{"compound": "orthorhombic HfSi", "space_group": "Pnma", "system": "0.2 at.% excess Si", "method": "RPBE + dilute-defect thermodynamics", "remark": "the same calculation in r2SCAN missed its lab check on diffusion in compounds; a lower path may exist", "Ea,eff for V_Hf-mediated diffusion along [001] at 300 °C (formation + migration) [eV]": 4.34, "effective activation energy for diffusion along c via the Si antisite-vacancy pair at 300 °C (formation + migration) [eV]": 3.30, "total effective activation energy along c for diffusion by vacancy pairs (divacancies) at 300 °C, formation plus migration [eV]": 5.51, "effective activation energy of Hf interstitial diffusion along the c axis at 300 °C (formation + migration) [eV]": 10.68}